Computed values

Calculations on a surface Al atom (bonded to 3 O and H; 0.3 Å above the adsorbate-free surface's top heavy atom; one of 2 alike) beside reacted SiH4 (split into SiH3 (on Al and O) and H (on Al)) on bare α-Al2O3(0001) (coverage 0.73 per nm²) with r2SCAN on r2SCAN+rVV10 geometries (remark: other products may be lower) yield an Al Bader charge (ground state) of 2.45 e and a Bader atomic charge q(Al) in the core-hole final state, hole charge counted of 2.82 e.